DFT results

compound; symmetry; theory; result; measured
AlCu; Pm-3m, No. 221; r²SCAN; formation energy -0.17 eV per atom; AlCu (C2/m): formation enthalpy -9.5 kcal/mol (298 K)
KCm2F8; C2/m, No. 12; r²SCAN; "electrons per atom (filled shells, K 3p) 6.0; band centre from the Fermi level (filled shells, K 3p) -10.47 eV; electrons per atom (filled shells, Cm 6d) 1.0; band centre from the Fermi level (filled shells, Cm 6d) -3.73 eV; electrons per atom (filled shells, Cm 5f) 6.8; band centre from the Fermi level (filled shells, Cm 5f) -1.13 eV"; -
ZnCs2SiO4; Cmc2_1, No. 36; r²SCAN; "electrons per atom (filled shells, Cs 5p) 5.9; band centre from the valence band top (filled shells, Cs 5p) -7.03 eV; electrons per atom (filled shells, Zn 3d) 9.9; band centre from the valence band top (filled shells, Zn 3d) -4.35 eV; electrons per atom (filled shells, Si 3p) 0.9; band centre from the valence band top (filled shells, Si 3p) -3.58 eV"; -
VAu2Cs2Te4; C222, No. 21; HSE06; calculated least direct gap 1.06 eV; -